First-principles data

DFT (r2SCAN) run on Fe₂Al₃ in I4/mmm, #139 finished: density = 5.15 g/cm3, decomposition energy ΔEd (compound minus competing phases) = 56 meV per atom, E_coh per atom = 4.22 eV/atom, N(EF) = 0.54 per eV per atom